DFT results

With HSE12s, we obtain for the (100) surface of Ag2AlBO4 (space group I-4) (9.6 Å film) an ionization energy of 6.29 eV.
Calculations on the Hg$_{2}$SiTe$_{4}$ (101) surface (space group I-42m) (5.6 Å slab) with r²SCAN yield an ionization energy of 5.49 eV.
Calculations on the (110) surface of ZrTiO4 (space group I41md) (4.7 Å film) with LDA yield an ionization energy of 8.02 eV.
With LDA, we obtain for the ordered Mg$_{0.5}$Cd$_{0.5}$S$_{0.75}$Te$_{0.25}$ (11-20) surface (space group P3m1) (10.5 Å slab) an ionization energy of 5.46 eV.